DFT results

With HSE06 + spin-orbit coupling, we obtain for a substitutional antimony dopant at the a-Ti0.50(Si,Ge)0.50-on-Si0.5Ge0.5 contact (wide sample 3, atomic layer 5, Si site 1, neighbouring atoms: 3 Ge and 1 Si) an energy of segregation from the bulk of -0.797 eV and a change in n-type Schottky barrier height of -0.447 eV. With r2SCAN (VASP, relaxed, spin orbit: False), we obtain for substitutional In on Si site 4 (1 Ti and 4 Si neighbors) in layer 4 of the a-Ti0.50Si0.50/Si interface (sample 11) an energy of segregation from the bulk of -1.04 eV, a change in n-type Schottky barrier height of 0.358 eV and an added volume ΔV from the dopant of 2.00 Å^3.